Simulation summary

* a-InGaZnO4 at a low density of 5.53 g/cm³, Ga atom (bonded to 4 O; to 5 O without the defect; 2.50 Å from the defect) at an O vacancy (charge +2; the missing O was bonded to 2 In and 2 Ga; nearest metals In at 2.3 Å, Ga at 2.5 Å, In at 2.6 Å, Ga at 3.0 Å and Ga at 3.3 Å): DFT (r2SCAN) (remark: not checked against measurements; a learned potential made the glass; without the cell's charged background, about 0.2 eV higher per unit of positive charge; with the core hole its sign may differ) initial-state Ga 1s binding-energy shift (relative to its element's mean in the defect-free film) 0.64 eV, initial-state Ga 1s binding-energy shift (relative to the same atom without the defect) 0.27 eV